First-principles data

HSE06 hybrid DFT run on K4SrCd3Bi4 (I-42m) (remark: doubtful: it includes the strain energy of another functional's geometry) finished: mixing energy relative to KSrBi and KCdBi in the P4/nmm structure = -12.19 meV atom⁻¹